| Formula | Symmetry | Case | Theory | Single-atom spring constant k_max along the stiffest direction with all other atoms clamped [eV/Å²] | on-site force constant along the intermediate principal axis (all other atoms fixed) [eV/Å²] | Lowest eigenvalue of the single-atom Hessian (all other atoms frozen) [eV/Å²] |
|---|---|---|---|---|---|---|
| w-AlN | - | complex formed by a sulfur-on-nitrogen substitution and a native nitrogen interstitial (S_{N}–Nᵢ), charge 0, Cs symmetry, atom: the defect's N, with 1 S and 3 Al as neighbours | r2SCAN | 34.5 | 31.9 | 9.93 |
| 4H-SiC | P63mc | C on Si's site next to F on C's site, 4H polytype, charge +2, Cs symmetry, atom: the defect's C, with 3 C as neighbours | r2SCAN | 27.6 | 26.7 | 11.7 |